TaP in I41md
functional: PBEsol + non-self-consistent spin-orbit coupling on rescaled r2SCAN geometries
DOS_bulk(EF): 0.0340 states/(eV atom)

Co in Fm-3m
functional: RPBE on rescaled PBEsol geometries
DOS_bulk(EF): 1.24 states/(eV atom)

TaAs in I41md
functional: RPBE on rescaled r2SCAN geometries
DOS_bulk(EF): 0.0361 states/(eV atom)

AlRu in Pm-3m
functional: RPBE on rescaled r2SCAN geometries
DOS_bulk(EF): 0.855 states/(eV atom)